DFT results

La5Y3Sb8 (R-3m) was studied in r²SCAN, where its heat of formation equals -1.48 eV per atom.
Ti3GeN2 (P63/mmc) (-0.75% biaxial strain parallel to (11-20)) was studied in PBEsol, where its mean atomic volume equals 11.3 Å³/atom.
Within PBEsol, Zr2WTi2C5 (R3m) (uniaxially strained by -1% along [0001]) is found to have a mean atomic volume of 11.0 Å³/atom.
Within r2SCAN-L, W2GaC (R-3m) is found to have a heat of formation of 0.17 eV per atom.
MgCdCoAs2O8 (P1) (+1.6% biaxial strain parallel to (001)) was studied in PBEsol, where its net spin moment equals 0.23 μ_B/atom.
In experiments on KCN (NaCl type, Fm-3m), the bulk modulus is 14.3 GPa. Within PBEsol, KCN (Pmmn) is found to have a bulk modulus B0 of 17 GPa.
LiLuCl4 (I41/a) (-1.2% biaxial strain parallel to (100)) was studied in MACE-MPA-0 (machine-learned potential), where its E(ε) − E(0) equals 1.946 meV/atom and its ⟨σ∥⟩ (tension positive) equals -0.999 GPa.
ordered Ru2Si0.5Ge0.5 (Pmn21) was studied in PBEsol, where its heat of formation equals -0.27 eV per atom.
Within HSE06, Mn4TaNbO9 (P3c1) (in the Mg4TaNbO9 lattice) is found to have a largest atomic spin magnetic moment of 4.535 μB.
Within HSE06, ordered Mg0.5Hg0.5MnTe2 (R3m) (remark: not the ground state) is found to have a bulk modulus B0 of 40 GPa.
Lu9ZnGa2 (Cmmm) was studied in SevenNet-0 (machine-learned potential) (remark: doubtful: it relaxed to a cell whose proportions differ from the given one's by over 8%), where its VRH shear modulus G equals 8.06 GPa, its E_VRH equals 23.09 GPa, its νH equals 0.432, its longitudinal acoustic velocity (polycrystalline average) equals 2.656 km/s, its speed of sound (shear waves, polycrystal) equals 0.916 km/s and its θD from the mean sound velocity equals 105.2 K.
Within LDA, ruthenium(III) iodide (P-31m) (remark: doubtful) is found to have a mean atomic volume of 29.9 Å³/atom.
YSc2Al2N5 (R3m) (-3% biaxial strain in (0001), no Poisson relaxation) was studied in SevenNet-0 (machine-learned potential), where its E(ε) − E(0) equals 34.45 meV/atom and its ⟨σ∥⟩ (tension positive) equals -17.73 GPa.
Within r²SCAN, ZnIn2GeO6 (P4/mmm) is found to have a heat of formation of -1.18 eV per atom.
Ti2CoNiSi2 (R3m) (+3% biaxial strain parallel to (0001)) was studied in r²SCAN, where its mean atomic volume equals 14.9 Å³/atom.
AgZn5 (Cmmm) (uniaxial [010] strain of -2.25%, laterally clamped) was studied in HSE06, where its calculated band gap Eg equals 0.00 eV.